Computed values

At the r²SCAN + SOC level, Mn₃Fe (Cmcm) shows a magnetic anisotropy constant K of 0.027 MJ/m³ and a MAE of 0.0022 meV per magnetic atom. According to r²SCAN + SOC, In₄Sb₂S₉ (P-3c1) (remark: The undoped crystal's own electrons and holes change the coefficient by 10 μV/K or more up to 10¹⁸ per cm³ at 900 K, and the second set's often at heavier doping and lower temperature too. Those values hang on the gap, and on giving electrons and holes the same relaxation time. r2SCAN usually makes a gap too narrow. HSE06 gives these bands a gap of 1.43 eV) has an intrinsic a-axis conductivity normalised by the relaxation time τ at 600 K of 0.00033 ×10¹⁸ per Ω m s, an intrinsic a-axis conductivity normalised by the relaxation time τ at 900 K of 0.019 ×10¹⁸ per Ω m s, a conductivity-to-relaxation-time ratio (undoped, c direction, 600 K) of 0.00057 ×10¹⁸ per Ω m s and a conductivity-to-relaxation-time ratio (undoped, c direction, 900 K) of 0.031 ×10¹⁸ per Ω m s. At the r2SCAN level, CrFeRuGa (Imm2) shows a site-resolved magnetic moment (Cr) of -2.85 μ_B, a site-resolved magnetic moment (Fe) of 2.86 μ_B and a site-resolved magnetic moment (Ru) of 0.73 μ_B. At the r²SCAN+rVV10 with HSE06 band edges level, hexagonal LaBr₃(10-11)/cubic Ge(100) (remark: this method missed its lab check) shows a valence band offset of LaBr₃ with respect to Ge of -3.23 eV and a conduction band offset of LaBr₃ with respect to Ge of 0.51 eV. According to r²SCAN+rVV10, KTlHg₂Cl₆ (C2/c) has a principal component of the electric field gradient at the mercury site of -39.7 ×10²¹ V/m², a η of the EFG at Hg of 0.39, an absolute value of the nuclear quadrupole coupling constant of mercury of 371 MHz and a highest pure quadrupole resonance frequency of mercury of 190 MHz. According to r2SCAN, SrAu₄Al₂ (I4/mmm) has an absolute value of the nuclear quadrupole coupling constant of gold of 203 MHz and a highest pure quadrupole resonance frequency of gold of 103 MHz. According to r²SCAN + SOC, Mg₃MnO₄ (I4/mmm) has a m_L(Mn) with spins along the c direction of 0.003 μ_B and a m_orb(Mn) for M ∥ [110] of 0.003 μ_B. At the r²SCAN+rVV10 level, BiO(IO₃) (Pca2₁) shows an rms vibrational amplitude of bismuth along a single axis at T = 0 K of 0.032 Å, an rms vibrational amplitude of iodine along a single axis at T = 0 K of 0.034 Å and an rms vibrational amplitude of oxygen along a single axis at T = 0 K of 0.064 Å.